First-principles data

- gaseous Ti(C5Me5)H3: PBE0-D3(BJ) shortest Ti-C distance (centre to ligand) 2.314 Å, longest Ti-C distance (centre to ligand) 2.325 Å, Ti-H distance (centre to ligand) 1.717 Å, intrinsic atomic orbital charge on the central Ti 1.12 e, Bader charge on the central Ti 1.82 e
- β-Si3N4(0001) with 6.0 OH/nm² and 6.0 NH/nm², tetrakis(ethylmethylamido)hafnium adsorbed, A = 1.50 nm² per cell: transition-state theory on optB88-vdW//r2SCAN+rVV10 (remark: not checked against measurements; the slab has a lower form) Arrhenius activation energy of molecular desorption (250 °C) 1.27 eV, log10 of the rate constant of molecular desorption in s⁻¹ (150 °C) 5.1, log10 of the rate constant of molecular desorption in s⁻¹ (250 °C) 8.0, log10 of the rate constant of molecular desorption in s⁻¹ (350 °C) 10.0, log10 of the rate constant of molecular desorption in s⁻¹ (450 °C) 11.4
- interstitial H in non-crystalline In-Zn oxide of metal ratio In:Zn = 1:2, site average: DFT-HSE06 (remark: a learned potential made the glass; probably too shallow; leaves out levels buried in the valence band, so may be too shallow; some of its traps are shallow in r2SCAN, and may ionise in a larger cell) filled Kohn-Sham level of H relative to the conduction band minimum (charge -1) -1.58 eV
- MoO(C6H6)* → Mo(C6H6)* + O* on Mo(110) precovered with 10.7 O/nm², in-plane cell area 1.12 nm²: harmonic transition-state theory on r2SCAN+rVV10//rev-vdW-DF2 (remark: the same calculation in rev-vdW-DF2 missed its lab check on clean surfaces' barriers; the layer rearranges into a higher form than its reference, and a lower one may exist; the layer has a lower arrangement that the search missed; the barrier may be far too high, as the path may not begin at the reactant's lowest pose; only an estimate, as no saddle converged; may be too fast, as any rise to the separated fragments isn't counted) log10 of the forward rate constant in s⁻¹ (200 °C) -5.7, log10 of the forward rate constant in s⁻¹ (300 °C) -2.5, log10 of the forward rate constant in s⁻¹ (400 °C) -0.2
- the aqueous cleavage of the Si-C bond of Si(CH3)2(OH)-CH3 (a cluster model of a low-k organosilicate) by acid hydrolysis with H3O⁺, 3 further explicit waters, etchant at 1 mol/L, dissociative path: ωB97M-V/SMD//B3LYP-D4 (remark: this method missed its lab check; probably too high, as the hydronium must stay beside the bond) gas-phase electronic part of the Gibbs energy barrier at 25 °C 66.5 kJ/mol, continuum solvation part of the Gibbs energy barrier at 25 °C 37.0 kJ/mol, zero-point part of the Gibbs energy barrier at 25 °C 1.0 kJ/mol, thermal enthalpy part of the Gibbs energy barrier at 25 °C -2.5 kJ/mol, entropic (-TΔS) part of the Gibbs energy barrier at 25 °C 57.3 kJ/mol
- amorphous SiO2 (densified), reaction Si-O + HF → Si-F + H-O of one molecule with one Si-O bond, scission of a representative 1.63 Å bond, with 4 O around the attacked silicon and 2 Si subtending 148° at the leaving oxygen: rev-vdW-DF2 on r2SCAN+rVV10 geometries (remark: the same calculation in r2SCAN+rVV10 missed its lab check on reaction energies; the glass is a bond-switching model) reaction energy (from the free gas and the empty glass, negative if favourable) 0.43 eV
- lone Ir atom adsorbed on Rh(111) with both in-plane lattice constants expanded by 3%: DFT-PBEsol (remark: functionals disagree on its spin) distance to the nearest Rh atom (at the easiest hop's saddle) 2.35 Å, height above the clean surface's outermost atom (at the easiest hop's saddle) 1.72 Å, Bader charge (at the easiest hop's saddle) -0.14 e, magnitude of its Hirshfeld spin moment (at the easiest hop's saddle) 0.53 μB
- bare Pt(111), reaction Hf(MeCp)2Me2 → Hf(MeCp)2Me* + Me* (Hf(MeCp)2Me2 = dimethylbis(methylcyclopentadienyl)hafnium), 1.07 nm² cell: r2SCAN+rVV10 (remark: this method missed its lab check on barriers; a lower, reacted state exists; its electronic state is in doubt) activation barrier (from the adsorbed state) 0.31 eV
- single adatom of Ru on W(110) with one quarter of its top-layer sites taken by Pt: r2SCAN+rVV10 (remark: the added element's arrangement is assumed) energy change on exchange with a surface atom -0.344 eV
- Co atom inserted into amorphous Si3N4, charge state q = +1, lowest-energy site per supercell, averaged over supercells: DFT-r2SCAN (remark: a learned potential made the glass; the guest binds to a flaw of the glass in some cells) Bader charge of Co 0.73 e, net spin moment 2 μB
- H-covered Si(110) surface, apart from the reacting sites, reaction PH3(g) → PH2* + H* (dissociative adsorption) at two bonded surface atoms (bare Si and bare Si), A = 1.25 nm² per surface cell: HSE06-D3(BJ)//r2SCAN+rVV10 with a CCSD(T) cluster correction (remark: r2SCAN+rVV10 missed its lab check on barriers) activation barrier (from the adsorbed state) 0.79 eV, transition-state energy (relative to the separated reactants) -0.27 eV, reverse barrier 2.18 eV
- gaseous AlCl3(PH3)⁺, doublet, in loosely held pieces, cation of: trichloro(phosphine)aluminium: ωB97X-D3(BJ) (remark: DFT may falsely share the charge between the ion's pieces) Hirshfeld charge on the Al atom 0.61 e, least positive Hirshfeld charge on one Cl atom -0.11 e, most positive Hirshfeld charge on one Cl atom -0.03 e, Hirshfeld spin population on the Al atom 0.01, lowest Hirshfeld spin population on one Cl atom 0.00, highest Hirshfeld spin population on one Cl atom 0.21
- amorphous In-Ga-Zn oxide (In:Ga:Zn = 1:2:1), O atom (bonded to 3 Ga at 1.82 to 2.00 Å), defect-free, quenched sample 3: r2SCAN with semicore states (remark: such values missed their lab check; a learned potential made the glass) quadrupole coupling C_Q of ¹⁷O 5.53 MHz
- clean Si(001)-2×1, strained by −1.5% in its plane, reaction Ge (second layer) + Si (top layer) → Ge (top layer) + Si (second layer) (direct exchange between the top two layers; the two bonded atoms swap places directly, with no adatom or vacancy to help), 2.29 nm² cell: r2SCAN+rVV10 (remark: a bare dimer is flat rather than buckled in some state) zero-point correction to the activation barrier -0.04 eV, zero-point correction to the reaction energy 0.00 eV
- asymmetric 44.4° grain boundary (1 -11 5)/(-1 -1 1) (Σ21) in CsCl-type RhAl: LAK + Landauer transport (remark: the same calculation in r2SCAN missed its lab check on pure metals' clean boundaries; may not be converged) specific resistance 3.82 fΩ m², mean electron reflection probability (incident from the (1 -11 5) grain) 62.3 %, mean electron reflection probability (incident from the (-1 -1 1) grain) 60.3 %, Landauer conductance per area 0.1605 ×10¹⁵ S/m²
- low-density amorphous structure of InGaZnO4 at 5.24 grams per cubic centimetre, O atom (bonded to 2 In, 1 Ga and 1 Zn at 1.83 to 2.63 Å), no defects, quench #2: r2SCAN with semicore states (remark: such values missed their lab check; a learned potential made the glass) quadrupole coupling C_Q of ¹⁷O 4.22 MHz
- gas-phase reaction IrCp(CO)2 → Ir(CO)2 + Cp: ωB97M(2)//PBE0-D3(BJ) (remark: not checked against measurements; far from the other functionals; spin-orbit coupling is treated only roughly) bond dissociation enthalpy at 298 K 431.4 kJ/mol
- H-terminated Ge(110) (apart from the reaction site), band of the bend of GeH bonded to two Ge (the higher in wavenumber of 2 such; one mode per cell) at the reacting site after the step GeH3* → GeH* + H2(g) (at two bonded surface atoms (Ge-GeH3 and Ge-H)), in-plane cell area of 1.4 nm²: DFT-PBEsol (remark: the product may have lower forms) harmonic wavenumber 507 cm-1
- aqueous H3PO4 etch reaction that breaks the Al-O bond of [Al(OH)3-OSi(OH)3]⁻ (Al-silicate model cluster), 3 additional explicit water molecules, 1 M etchant, pathway in which the metal first binds the incoming group: r2SCAN-D4/SMD//B3LYP-D4 (remark: this method missed its lab check; the change with temperature is unreliable; the metal has fewer neighbors than in many solids, so may react far more easily than its film; the metal may hold too few waters; ωB97M-V's barriers on metals are below measured ones; forms with a further bridge, which can be much lower, were left out) log10 of the Eyring rate per bond in s⁻¹ (80 °C, 1 mol/L of etchant) 6.1, log10 of the Eyring rate per bond in s⁻¹ (160 °C, 1 mol/L of etchant) 7.2
- F-terminated m-HfO2(-111) (18.3 F nm⁻²), reaction Hf* + NH3(g) → Hf(NH3)* at a top Hf atom (originally bonded to already come out onto the surface, 6.3 Å from its site, and has 6 F), reconstructed surface, 1.31 nm² cell: r2SCAN+rVV10 (remark: not checked against measurements; the surface has many rebuilt forms, and lower ones may exist; the surface is metastable, as it has a lower form) reaction energy of the ligand's uptake -1.63 eV
- Ti replacing one Si atom at a depth of 3.5 Å in Ni-terminated δ-Ni2Si(100), b < a < c setting: BEEF-vdW on rescaled rev-vdW-DF2 geometries (remark: the same calculation in rev-vdW-DF2 missed its lab check on pure metals; the clean slab may be magnetic) substitution energy (Ti taken from solid Ti, Si returned to solid Si) 0.68 eV
- C2H5 overlayer on Ni(111), in-plane cell area 0.85 nm²: RPBE//rev-vdW-DF2 (remark: not checked against measurements; a forced packing, past saturation) mean formation energy per adsorbate (9.4 per nm², against CH4(g) and H2(g)) 3.12 eV, mean formation energy per adsorbate (10.6 per nm², against CH4(g) and H2(g)) 3.51 eV
- [Fe(C4H3O6)(H2O)3] species in an aqueous medium, octahedral, sextet, ligand bound by 1 alcohol O and 2 carboxyl O, protonated at alcohol O; ligand, in any protonation state: L-tartrate: B3LYP-D4/C-PCM with no outer waters O-H bond length of the most positive H 0.972 Å, zero-point energy 404.0 kJ/mol, coordination number of Fe 6
- GaAs, substitutional N impurity at the As site neighboring an As vacancy defect, charge state +1: DFT-r2SCAN (remark: such values missed their lab check, which had only other elements; one k-point can split like atoms by about 0.3 eV) initial-state Ga 2p binding-energy shift from the perfect crystal (one atom 1.6 Å from the defect's centre) 1.19 eV, initial-state Ga 2p binding-energy shift from the perfect crystal (one atom 2.8 Å from the defect's centre) 0.66 eV, initial-state Ga 2p binding-energy shift from the perfect crystal (one atom 2.9 Å from the defect's centre) 0.76 eV, initial-state Ga 2p binding-energy shift from the perfect crystal (one atom 3.0 Å from the defect's centre) 0.58 eV, initial-state Ga 2p binding-energy shift from the perfect crystal (one atom 3.5 Å from the defect's centre) 0.81 eV, initial-state Ga 2p binding-energy shift from the perfect crystal (one atom 3.9 Å from the defect's centre) 0.57 eV
- first transition state in the aqueous cleavage of the Sn-O bond of Sn(CH3)(OH)2-OSn(OH)2CH3 (a cluster model of a tin-oxo resist) by Cl⁻, 3 further explicit waters, etchant at 1 mol/L, a path on which the metal first binds the new group; at this point: Sn-Cl forms: ωB97M-V/SMD//B3LYP-D4 Sn-O Wiberg bond order (bond to the leaving group) 0.27, intrinsic atomic orbital charge on the central Sn 1.81 e, intrinsic atomic orbital charge on the leaving O -0.87 e, Sn-Cl Wiberg bond order (forming bond) 0.08
- ScAl7N8 in Cm, No. 8, substitutional Zr impurity at the Sc site, ordered alloy: DFT-HSE06 (remark: this method missed its lab check on levels) emission width at 300 K (hole capture at charge 0) 0.62 eV
- Br2 adsorbed on bare cubic TaN(100), distorted, coverage 0.65 per nm², reacted: split into 2 × Br (on Ta), 1 Br-Br bond opened: r2SCAN+rVV10 (remark: the thin slab distorts; the surface is metastable, as it has a lower form) nonlocal dispersion term of the adsorption energy -0.32 eV
- a parallel bilayer of BN with its upper layer shifted 5/12 of the cell's long diagonal from Ab Ab stacking, at -1% biaxial strain, sites lettered from the bottom, anions in capitals, Ab Bc is at 1/3: r2SCAN+rVV10 (remark: not checked against measurements) energy relative to Ab Bc stacking 2.38 meV per unit cell, interlayer spacing between the facing atomic planes 3.311 Å, electrostatic potential step (vacuum above minus below) 75.1 mV
- gas-phase dissociation YCl2(NHMe) → YCl(NHMe) + Cl: r2SCAN-D4//ωB97X-D3(BJ) (remark: not checked against measurements) bond dissociation energy at 0 K 5.40 eV
- reactant complex of the gas-phase protolysis WH2Cp2 + HCl → WHCp2Cl + H2, 2S+1 = 1: r2SCAN-D4//ωB97X-D3(BJ) (remark: not checked against measurements) enthalpy at 298 K relative to the separated reactants -37.3 kJ/mol
- the aqueous cleavage of the Si-O bond of Si(OSiH3)2F-OSiH3 (a cluster model of SiO2) by HF2⁻, 3 further explicit waters, etchant at 1 mol/L, associative path: PBE0-D3(BJ)/SMD//B3LYP-D4 (remark: this method missed its lab check; the change with temperature is unreliable; B3LYP-D4 and ωB97M-V disagree, so the saddle may be misplaced) log10 of the Eyring rate per bond in s⁻¹ (80 °C, 1 mol/L of etchant) 2.1
- gaseous Co(SiCl3)⁻, quartet, anion of: (trichlorosilyl)cobalt: ωB97X-D3(BJ) (remark: a ground state's spin is unsure) Hirshfeld charge on the Co atom -0.34 e, Hirshfeld charge on the trichlorosilyl ligand -0.66 e, Hirshfeld spin population on the Co atom 2.89, Hirshfeld spin population on the trichlorosilyl ligand 0.11